{"compound": "RuNa4O4", "space_group": "I4/m, No. 87", "method": "r2SCAN", "remark": "the magnetic order is undecided", "net magnetization [Bohr magnetons per atom]": 0.22}
{"compound": "Be3Mo", "space_group": "Pm-3m, No. 221", "method": "r2SCAN", "net magnetization [Bohr magnetons per atom]": 0.00}
{"compound": "Hf2B", "space_group": "Cmcm, No. 63", "method": "r2SCAN", "net magnetization [Bohr magnetons per atom]": 0.00}
{"compound": "Ni4Ti7SiB12", "space_group": "Pmmm, No. 47", "method": "r2SCAN", "net magnetization [Bohr magnetons per atom]": 0.00}
{"compound": "CrInBr7", "space_group": "P-1, No. 2", "method": "r2SCAN+U+rVV10", "remark": "the magnetic order is undecided", "net magnetization [Bohr magnetons per atom]": 0.33}
{"compound": "NiMnZr", "space_group": "Amm2, No. 38", "method": "r2SCAN", "net magnetization [Bohr magnetons per atom]": 0.86}
{"compound": "orthorhombic CoSe2", "space_group": "Pnnm", "method": "r2SCAN+rVV10", "net magnetization [Bohr magnetons per atom]": 0.33}
{"compound": "V2SF4", "space_group": "P4/nmm, No. 129", "method": "r2SCAN", "net magnetization [Bohr magnetons per atom]": 0.00}
{"compound": "MgSc2TiS6", "space_group": "R-3", "method": "r2SCAN", "net magnetization [Bohr magnetons per atom]": 0.00}
{"compound": "Ga4As2O9", "space_group": "P321", "method": "r2SCAN+rVV10", "net magnetization [Bohr magnetons per atom]": 0.00}
{"compound": "Co16Mn8Si7As", "space_group": "Fm-3m, No. 225", "method": "r2SCAN", "net magnetization [Bohr magnetons per atom]": 1.28}
{"compound": "ZnRhYSi", "space_group": "I4/mmm, No. 139", "method": "r2SCAN", "net magnetization [Bohr magnetons per atom]": 0.00}
{"compound": "LaCuZrN2", "space_group": "P4/nmm", "method": "r2SCAN", "net magnetization [Bohr magnetons per atom]": 0.00}
{"compound": "CoGe2S4", "space_group": "C2, No. 5", "method": "r2SCAN", "net magnetization [Bohr magnetons per atom]": 0.00}
{"compound": "HgCuO2", "space_group": "P41212, No. 92", "method": "r2SCAN+U", "net magnetization [Bohr magnetons per atom]": 0.00}
{"compound": "MoTiZn2N4", "space_group": "I4/mmm, No. 139", "method": "r2SCAN", "remark": "the magnetic order is undecided", "net magnetization [Bohr magnetons per atom]": 0.09}
{"compound": "NiMo2N3", "space_group": "P63/mmc", "method": "r2SCAN", "net magnetization [Bohr magnetons per atom]": 0.00}
{"compound": "PtFe2", "space_group": "I41/amd, No. 141", "method": "r2SCAN", "net magnetization [Bohr magnetons per atom]": 2.12}
{"compound": "NiLaSb", "space_group": "F-43m, No. 216", "method": "r2SCAN", "net magnetization [Bohr magnetons per atom]": 0.00}
{"compound": "ZnCuMnP2", "space_group": "P3m1, No. 156", "method": "r2SCAN+rVV10", "net magnetization [Bohr magnetons per atom]": 0.83}
{"compound": "IrO7N2", "space_group": "P21/m, No. 11", "method": "r2SCAN+rVV10", "net magnetization [Bohr magnetons per atom]": 0.00}
{"compound": "scandium(III) fluoride (ScF3)", "space_group": "P2221, No. 17", "method": "r2SCAN", "net magnetization [Bohr magnetons per atom]": 0.00}
{"compound": "Ag4Se", "space_group": "P-6, No. 174", "method": "r2SCAN+rVV10", "net magnetization [Bohr magnetons per atom]": 0.00}
{"compound": "Ga2V5Ti", "space_group": "R3m, No. 160", "method": "r2SCAN", "net magnetization [Bohr magnetons per atom]": 0.12}